Calculated properties

| Formula | Symmetry | System | Method | Remark | Result |
|---|---|---|---|---|---|
| tetragonal WSi2 | I4/mmm | -2.4% biaxial strain in the (001) plane | PW91 | - | DOS within ~0.2 eV of EF 0.105 states/eV per atom; energy relative to the unstrained structure 26.34 meV/atom; average in-plane normal stress (+ tensile, − compressive) -13.05 GPa |
| N4PSc4Ti | Cm, monoclinic | -3% biaxial strain in the (100) plane | DFT-PBEsol | - | cell parameter a 10.83 angstrom; lattice parameter b 3.088 angstrom; c lattice constant 7.886 angstrom; ρ 4.518 g cm⁻³; average nearest-neighbor distance 2.159 angstrom; shortest Sc nearest-neighbour distance 2.109 angstrom |
| C2SiZr | P6_3mc, hexagonal | - | DFT (LDA) | without LO-TO splitting | maximum zone-center phonon frequency (no LO-TO splitting) 820 cm^-1 |
| Fe2Ni3 | R-3m | -0.75% biaxial strain in the (0001) plane | EAM (force field) | - | energy relative to the unstrained structure 1.372 meV/atom; average in-plane normal stress (+ tensile, − compressive) -2.756 GPa |
| ordered ZrGe0.5Si0.5O4 | P3, trigonal | -1.5% uniaxial strain along [11-20] | rigid-ion Morse (force field) | - | average volume per atom 25.2 A^3/atom |
| MnO8Pt3 | C2/m, monoclinic | -1.5% biaxial strain in the (001) plane | DFT-PBE | - | magnetic moment 0.25 μB per atom |
| ordered Al0.75In0.25N | P6_3mc, hexagonal | +2% biaxial strain in the (0001) plane | DFT-PBEsol | - | calculated band gap 2.41 eV |
| ordered Sn0.1Si0.4Ge0.5 | I-4, tetragonal | - | rSCAN | - | average volume per atom 22.7 A^3/atom |